First-principles data

1. Y2Au2SnGe (P3m1), 1 + 1 superlattice: PET-OMat-S (machine-learned potential) volume 22.6 Å³ per atom
2. TaNbN2 (P-3m1): SevenNet-0 (machine-learned potential) elastic constant C44 140.0 GPa